Calculated properties

Al2Pd4TiHf (space group P-6m2), Ga replacing Al, 1 of 8 replaced by HSE => substitution energy 0.31 eV